With GGA-PBEsol, we obtain for a B dopant on a N site in B3 HfN (1 out of 16) a substitution energy of 2.9 eV.

With GGA-PBE, we obtain for a neutral Ti-on-Si antisite (site 2 of 2) in TaTi3Si4 (space group Pmmm) (32-atom cell, from the pure elements) a defect formation energy of 0.5 eV.